{"compound": "YNiB2", "space_group": "Amm2", "method": "PBEsol", "S-wave velocity of the polycrystalline material [km s⁻¹]": 3.429, "elastic-constant Debye temperature T_D [K]": 481.6}
{"compound": "tetragonal CdHgZn2Se4", "space_group": "I-4", "method": "Stillinger-Weber (force field)", "S-wave velocity of the polycrystalline material [km s⁻¹]": 2.048, "elastic-constant Debye temperature T_D [K]": 232.5}
{"compound": "monoclinic MgCd2Ge3As6", "space_group": "C2", "method": "PBEsol", "S-wave velocity of the polycrystalline material [km s⁻¹]": 2.055, "elastic-constant Debye temperature T_D [K]": 235.2}
{"compound": "InAlB2P4", "space_group": "Pm", "method": "PBEsol", "S-wave velocity of the polycrystalline material [km s⁻¹]": 4.004, "elastic-constant Debye temperature T_D [K]": 517.0}
{"compound": "monoclinic Al2InBNP3", "space_group": "Cm", "method": "MACE-MPA-0 (machine-learned potential)", "S-wave velocity of the polycrystalline material [km s⁻¹]": 3.067, "elastic-constant Debye temperature T_D [K]": 396.3}
{"compound": "Y3Sc2GaN6", "space_group": "Cmmm", "method": "r2SCAN", "S-wave velocity of the polycrystalline material [km s⁻¹]": 4.848, "elastic-constant Debye temperature T_D [K]": 678.8}
{"compound": "monoclinic Cs2Zn2SnTe4", "space_group": "C2/m", "method": "PBEsol", "S-wave velocity of the polycrystalline material [km s⁻¹]": 1.580, "elastic-constant Debye temperature T_D [K]": 160.3}
{"compound": "monoclinic CuAlGaS3Br", "space_group": "Cm", "method": "PBEsol", "S-wave velocity of the polycrystalline material [km s⁻¹]": 2.556, "elastic-constant Debye temperature T_D [K]": 306.8}